First-principles data

GaPSe4 (space group C2221) was studied in r2SCAN+rVV10, where its energy spacing of the two uppermost valence bands equals 0.19 eV. Within r²SCAN, anticotunnite Na2S is found to have an energy spacing of the two uppermost valence bands of 0.00 eV. Within r2SCAN+rVV10, Ag1 Se3 Sr1 Y1 (space group P21/m) is found to have an energy spacing of the two uppermost valence bands of 0.23 eV. BaMg2Bi2 (space group Fddd) was studied in r2SCAN+rVV10, where its energy spacing of the two uppermost valence bands equals 0.08 eV.